Calculated properties

Crystal; Symmetry; System; experiment; Theory; Remark; Work function φ [eV]
YTiSi; P4/nmm; (100)-oriented surface, 8.1 Å slab; -; r2SCAN; doubtful; 3.46
CsCl-type RhAl; -; (110)-oriented surface, 6.4 Å slab; -; LDA; -; 4.85
orthorhombic CrB; -; (001)-oriented surface, 15.9 Å slab; CrB (Cmcm): work function = 3.03 eV (298 K); PBEsol; -; 4.82
SrGaAl; -; (11-20) film, about 11 Å thick, with Cd for the outermost Al; -; PBEsol; -; 3.73
B20 RuGe; P2₁3; (001)-oriented surface, 9.7 Å slab; -; PBE; -; 4.56
Ga; Cmce; (010)-oriented surface, 11.5 Å slab; Ga (A11, Cmce): work function = 4.16 eV (photoelectric); LDA; -; 4.62
ordered Ga₀.₄Al₀.₆; Immm; (010)-oriented surface, 6.2 Å slab; -; rSCAN; -; 4.59
LiMg₂Pt; Fm3̄m; (110)-oriented surface, 9.0 Å slab; -; PBEsol; -; 3.92